DFT results

## InGaZnO4 quenched into the amorphous state at 3 K ps⁻¹, O atom (bonded to 2 In, 1 Ga and 1 Zn; 3.61 Å from the defect) at interstitial H (charge -1; as a hydroxyl; nearest metals Ga at 2.2 Å, In at 2.5 Å, Zn at 2.6 Å, Ga at 2.7 Å and Ga at 2.8 Å)
LAK on r²SCAN geometries results
remark: such values missed their lab check; a learned potential made the glass; it may ionize in a larger cell; metals trap two of the electrons, and in HSE06 such forms are almost never as stable as charge +1; includes a lasting rearrangement of the glass
C_Q (e²qQ/h) of ¹⁷O: -3.64 MHz

## a-InGaZnO (In:Ga:Zn = 4:2:3), O atom (bonded to 2 In and 1 Ga; 3.03 Å from the defect) at interstitial H (charge -1; as H on metal; nearest metals Zn at 1.7 Å, In at 2.0 Å, Ga at 2.5 Å, Zn at 3.0 Å and In at 3.1 Å)
LAK on r²SCAN geometries results
remark: such values missed their lab check; a learned potential made the glass; usually not the lowest form at this charge; includes a lasting rearrangement of the glass
C_Q (e²qQ/h) of ¹⁷O: 4.34 MHz

## a-InGaZnO (In:Ga:Zn = 2:1:1), O atom (bonded to 1 In, 1 Ga and 1 Zn; 3.75 Å from the defect) at an O vacancy (charge +2; the missing O was bonded to 2 In, 1 Ga and 1 Zn; nearest metals In at 2.1 Å, Zn at 2.4 Å, Ga at 2.4 Å, In at 2.7 Å and In at 3.5 Å)
r2SCAN results
remark: such values missed their lab check; a learned potential made the glass; the structure isn't a minimum in HSE06
C_Q (e²qQ/h) of ¹⁷O: 4.92 MHz
EFG asymmetry parameter η: 0.22

## amorphous In-Ga-Zn oxide (In:Ga:Zn = 1:3:6), O atom (bonded to 1 In, 1 Ga and 2 Zn; 2.63 Å from the defect) at an O vacancy holding one H (charge +1; as H on metal; the missing O was bonded to 1 Ga and 3 Zn; nearest metals Ga at 1.7 Å, Zn at 2.1 Å, Zn at 2.4 Å, Zn at 2.8 Å and Zn at 3.3 Å)
r2SCAN results
remark: such values missed their lab check; a learned potential made the glass
C_Q (e²qQ/h) of ¹⁷O: -2.64 MHz
EFG asymmetry parameter η: 0.70

## a-InGaZnO (In:Ga:Zn = 1:3:2), O atom (bonded to 3 Zn; to 1 Ga and 3 Zn without the defect; 3.35 Å from the defect) at interstitial H (charge +1; as a hydroxyl; nearest metals Ga at 2.3 Å, Zn at 2.4 Å, Ga at 3.3 Å, Zn at 3.3 Å and Zn at 3.4 Å)
r2SCAN results
remark: such values missed their lab check; a learned potential made the glass
C_Q (e²qQ/h) of ¹⁷O: 4.71 MHz
EFG asymmetry parameter η: 0.18

## a-InGaZnO (In:Ga:Zn = 1:1:2), O atom (bonded to 2 In and 2 Zn; to 2 In and 1 Zn without the defect; 3.69 Å from the defect) at an O vacancy holding two H (charge +2; as one H on metal and a hydroxyl; the missing O was bonded to 2 In and 2 Zn; nearest metals In at 2.0 Å, Zn at 2.5 Å, In at 2.8 Å, Zn at 3.1 Å and Zn at 3.5 Å)
r2SCAN results
remark: such values missed their lab check; a learned potential made the glass
C_Q (e²qQ/h) of ¹⁷O: 2.41 MHz
EFG asymmetry parameter η: 0.78